First-principles data

crystal  symmetry  method  bulk modulus [GPa]
CaAcIn  P63/mmc  PBEsol  38
MgSbF5  P21/c  r²SCAN  48
Pd4Te  Fdd2  r²SCAN  136
MgIr7  Fm-3m  r²SCAN  323